crystal; symmetry; functional; modulus of rigidity (G) [GPa]; modulus of elasticity [GPa]
lead niobium oxide (PbNb4O6); P4/mmm; r²SCAN; 101; 261
CuGe2P3; Cc; r²SCAN; 59; 146
barium manganese oxide (Ba4Mn2O7); Cmce; r²SCAN; 48; 123
gadolinium bismuth chromium oxide (GdBiCr2O6); Pmn21; r²SCAN; 93; 242
Hf2Ti3GeO12; P-1; r²SCAN; 91; 237
lead manganese oxide (Pb2Mn3O8); P213; r²SCAN; 22; 61
Li2PdPt; P-6m2; r²SCAN; 45; 119
vanadium rhenium silicide (V11ReSi4); P-4m2; r²SCAN; 98; 255
gallium silicide (Ga4Si); I4/m; GGA-PBEsol; 6; 18
chalcopyrite In0.5Ga0.5P; -; r²SCAN; 44; 112
ordered Hf0.4Zr0.2Ti0.4N; I4/mmm; r²SCAN; 171; 425
tantalum niobium carbide (Ta4Nb2C5); C2/m; r²SCAN; 179; 440
iron indium oxide (FeIn3O6); Ia-3; r²SCAN+U; 69; 183
Cu9Be4AuSi4B2S20; I-4; r²SCAN; 48; 123
La4LuBiV6O24; C2; r²SCAN; 48; 128
hafnium zirconium boride (HfZr2B6); R-3m; r²SCAN+rVV10; 246; 556
La2SiP2S2; Imma; r²SCAN; 28; 76
ordered Sr0.25Ca0.75SnO3; Pm; r²SCAN; 88; 223
Zr2C (dizirconium carbide); P42/mnm; GGA-PBEsol; 83; 214
TlTiO(AsO4); Pna21; r²SCAN+U; 42; 106
intermetallic Sc2V11Ni3; P4/mmm; GGA-PBEsol; 40; 113
Sc4As3Te; P63/mmc; r²SCAN; 57; 140
potassium sodium iron fluoride (K2NaFeF6); Fm-3m; r²SCAN; 29; 74
K6LiCoTa4O12F6; P-3m1; r²SCAN+rVV10; 70; 176